With r²SCAN+SOC, we obtain for an antimony dopant on a germanium site (Sb_Ge) in cubic SrLaAuGe in F-43m (sublattice concentration 1/8) a density of states within about 0.4 eV of the Fermi level of 0.416 states/eV per atom. Calculations on Hf6MnAs2 in P-62m with PBEsol yield a density of states within about 0.4 eV of the Fermi level of 0.795 states/eV per atom, a spin polarisation near the Fermi level of -0.63 % and a largest spin moment on one atom of 0.846 μB. Calculations on monoclinic ordered NbSnTe1.5S1.5Se in Cm with HSE06 yield a density of states within about 0.4 eV of the Fermi level of 0.298 states/eV per atom. With HSE06, we obtain for a neutral Nb-on-Zr antisite (site 4 of 4) in Zr4TiNbN6 in P3m1 (48-atom cell) (remark: doubtful: the cells may differ in a second way, such as a distortion that only some of them made, so their differences needn't come from the stated change) a density of states within about 0.4 eV of the Fermi level of 0.292 states/eV per atom. Calculations on a tellurium dopant on a germanium site (Te_Ge) in orthorhombic GeCu2O4 in Fddd (sublattice concentration 1/4) with BEEF-vdW (remark: not the ground state) yield a density of states within about 0.4 eV of the Fermi level of 0.316 states/eV per atom, a spin polarisation near the Fermi level of -9.11 %, a net spin moment of the cell of 6.099 μB and a largest spin moment on one atom of 0.534 μB. Calculations on Mo substituting for Mn in MnAu7 in C2/m (1 in 4) with EV93 yield a density of states within about 0.4 eV of the Fermi level of 0.345 states/eV per atom, a spin polarisation near the Fermi level of -4.99 %, a net spin moment of the cell of 14.92 μB and a largest spin moment on one atom of 4.068 μB. With HSE06, we obtain for a neutral ytterbium self-interstitial (Yb_i) in half-Heusler YbPtSb (supercell size: 24 atoms) a density of states within about 0.4 eV of the Fermi level of 1.180 states/eV per atom. Calculations on a neutral vacant bismuth site (Vac_Bi) in cubic Ca2BiO4 in Fd-3m (supercell size: 56 atoms) with r2SCAN yield a density of states within about 0.4 eV of the Fermi level of 0.229 states/eV per atom. With r2SCAN, we obtain for tetragonal MgRh4Ge6 in I-42m a density of states within about 0.4 eV of the Fermi level of 0.205 states/eV per atom. With r2SCAN, we obtain for monoclinic Ca2Ir2InSn3 in Cm a density of states within about 0.4 eV of the Fermi level of 0.379 states/eV per atom. Calculations on orthorhombic Ir3Fe3Ni in Cmcm with r2SCAN (remark: not the ground state) yield a density of states within about 0.4 eV of the Fermi level of 0.926 states/eV per atom, a spin polarisation near the Fermi level of -24.58 % and a largest spin moment on one atom of 3.100 μB. Calculations on a chromium dopant on an iron site (Cr_Fe) (next to 2 Co, 4 Fe, 2 Ni and 4 Pt) in orthorhombic Fe6Co3Pt4Ni3 in Cmmm (sublattice concentration 1/12) with SOGGA11 (remark: doubtful) yield a density of states within about 0.4 eV of the Fermi level of 0.993 states/eV per atom, a spin polarisation near the Fermi level of -43.52 %, a net spin moment of the cell of 43.88 μB and a largest spin moment on one atom of 2.785 μB. Calculations on monoclinic Zr2AlFe7Au2 in Pm (widely separated impurity pair) with LDA yield a density of states within about 0.4 eV of the Fermi level of 0.946 states/eV per atom, a spin polarisation near the Fermi level of -36.71 %, a net spin moment of the cell of 25.93 μB and a largest spin moment on one atom of 2.097 μB. Calculations on a neutral vacant gallium site (Vac_Ga) (site 1 of 3) in tetragonal Ba2Zn3Ga4Sn in P-4m2 (supercell size: 30 atoms) with HSE06 yield a density of states within about 0.4 eV of the Fermi level of 0.303 states/eV per atom. Calculations on orthorhombic NbPt2 in Immm with r²SCAN+SOC yield a density of states within about 0.4 eV of the Fermi level of 0.546 states/eV per atom. Calculations on monoclinic LaZrTe3 in C2/m with PBEsol yield a density of states within about 0.4 eV of the Fermi level of 0.508 states/eV per atom. With r2SCAN, we obtain for a selenium dopant on a tellurium site (Se_Te) in rhombohedral La2PTe in R-3m (sublattice concentration 1/7) a density of states within about 0.4 eV of the Fermi level of 0.414 states/eV per atom. Calculations on a neutral Ir vacancy in IrB3 in P-6m2 (72-atom cell) with vdW-DF-cx yield a density of states within about 0.4 eV of the Fermi level of 0.385 states/eV per atom. With r2SCAN, we obtain for orthorhombic ordered SrCuSb0.5As0.5 in Imma a density of states within about 0.4 eV of the Fermi level of 0.094 states/eV per atom and an energy of mixing from SrCuAs and SrCuSb in the P4/nmm structure of 8.425 meV/atom. With mBEEF, we obtain for neutral antisite vanadium on the cobalt sublattice in hexagonal VCoSi in P-62m (supercell size: 27 atoms) (remark: doubtful) a density of states within about 0.4 eV of the Fermi level of 0.652 states/eV per atom, a spin polarisation near the Fermi level of 17.89 %, a net spin moment of the cell of 7.118 μB and a largest spin moment on one atom of 1.454 μB. Calculations on a neutral ruthenium self-interstitial (Ru_i) in monoclinic Ru3Pd2Ni3Ge8 in Pm (supercell size: 32 atoms) with r²SCAN+rVV10 yield a density of states within about 0.4 eV of the Fermi level of 0.344 states/eV per atom. With PBEsol, we obtain for a silver dopant on a palladium site (Ag_Pd) (11-fold site) in hexagonal Pd2Ge (Ag doping level: 16.7%) a density of states within about 0.4 eV of the Fermi level of 0.189 states/eV per atom. Calculations on monoclinic Zr2TiSe3Te3 in Cm with r²SCAN+rVV10 yield a density of states within about 0.4 eV of the Fermi level of 0.278 states/eV per atom. With OFR2, we obtain for a tantalum dopant on a niobium site (Ta_Nb) in tetragonal Hf2NbSb in P4/mmm (sublattice concentration 1/8) a density of states within about 0.4 eV of the Fermi level of 0.650 states/eV per atom. Calculations on neutral antisite nickel on the germanium sublattice (Ni_Ge) in tetragonal FeNi6Ge in P4/mmm (supercell size: 32 atoms) with optB86b-vdW yield a density of states within about 0.4 eV of the Fermi level of 0.993 states/eV per atom, a spin polarisation near the Fermi level of -35.92 %, a net spin moment of the cell of 21.1 μB and a largest spin moment on one atom of 2.786 μB. Calculations on orthorhombic Ti5TaAl6 in Cmmm with HSE06 yield a density of states within about 0.4 eV of the Fermi level of 0.510 states/eV per atom. Calculations on Co substituting for Ir in Ca3Ir2Ge4 in C2/m (1 in 8) with r2SCAN yield a density of states within about 0.4 eV of the Fermi level of 0.413 states/eV per atom. With r²SCAN+rVV10, we obtain for a neutral vacant selenium site (Vac_Se) (site 4 of 6) in monoclinic TaWMoSe6 in Cm (supercell size: 27 atoms) a density of states within about 0.4 eV of the Fermi level of 0.368 states/eV per atom. Calculations on a neutral vacant molybdenum site (Vac_Mo) (site 1 of 2) in monoclinic TaWMo2S8 in Pm (supercell size: 24 atoms) with HSE06 yield a density of states within about 0.4 eV of the Fermi level of 0.240 states/eV per atom. With rVV10, we obtain for monoclinic ordered TaSe1.25S0.75 in Cm a density of states within about 0.4 eV of the Fermi level of 0.495 states/eV per atom, a shear modulus (Hill average) of 20.64 GPa, a Young's modulus (Hill average) of 53.24 GPa, a highest zone-centre vibration of the computed cell of 324.1 cm⁻¹, an energy of mixing from TaSe2 and TaS2 in the R-3m structure of 0.034 meV/atom and a Poisson's ratio (Hill average) of 0.290. With r2SCAN, we obtain for a manganese dopant on a nickel site (Mn_Ni) in monoclinic Ti3NiGe2Si2 in Pm (sublattice concentration 1/4) a density of states within about 0.4 eV of the Fermi level of 0.546 states/eV per atom, a spin polarisation near the Fermi level of 1.53 %, a net spin moment of the cell of 2.903 μB and a largest spin moment on one atom of 3.374 μB. Calculations on tetragonal NbVMo6 in P4/mmm with HSE06 yield a density of states within about 0.4 eV of the Fermi level of 0.414 states/eV per atom.